Simulation summary

| Formula | Symmetry | Theory | Result |
|---|---|---|---|
| Cs2PbZn2Se4 (cesium lead zinc selenide) | C2/m, no. 12 | BLYP | mean electron effective mass 0.41 m_e |
| TiSiO4 (titanium orthosilicate) | I-4m2, no. 119 | r2SCAN | formation energy -3.02 eV/atom |
| SrPtO3 (strontium platinum oxide) | Imma, no. 74 | GW (G0W0@r2SCAN) | calculated smallest direct gap 1.034 eV |
| Cd4BiTeSBr | I-4m2, no. 119 | HSE06 | calculated band gap 0.00 eV |
| Mg3CdSe2Te2 | R3m, no. 160 | r2SCAN | density 4.078 g/cm³; mean distance to the nearest neighbour 2.642 Å; lattice constant a 4.417 Å; mean distance from the Mg site to its 4 nearest neighbours 2.701 Å |
| intermetallic HfAgZn2 | Fm-3m, no. 225 | HSE06 | lowest optical phonon at the zone centre (negative if imaginary) 109.9 cm⁻¹ |
| Li2InBiTe4 | P2/m | AM05 | formation energy -0.50 eV/atom |
| Ti3GaN4 (titanium gallium nitride) | Pm-3m, no. 221 | r2SCAN | bulk modulus 265 GPa |